First-principles data

germanium diselenide (space group P41212) by TASK -> onset of strong absorption (10 per μm) 2.621 eV, reflectance at 589 nm 23.06 %, refractive index at 589 nm 2.848, extinction coefficient at 589 nm 0.000, refractive index at 193 nm 1.862, extinction coefficient at 193 nm 1.530 [lab value: GeSe2 (phase not stated): refractive index = 3.32 (at 589 nm, greatest principal value)]
Ni3VTi2 (space group R-3m) by hybrid DFT (HSE06) -> density of states within about 0.2 eV of the Fermi level 0.817 states/eV per atom
CuNiAl (space group P3m1) by PET-OMat-S (machine-learned potential) -> elastic constant C44 58.23 GPa, Poisson's ratio (Hill average) 0.324, longitudinal speed of sound in a polycrystal 5.561 km/s, transverse speed of sound in a polycrystal 2.841 km/s, elastic Debye temperature 407.1 K
VNi6Si (space group P4/mmm), +1.6% uniaxial strain along [100] by MACE-MPA-0 (machine-learned potential) -> energy relative to the unstrained cell 1.899 meV/atom, uniaxial stress, positive in tension 3.471 GPa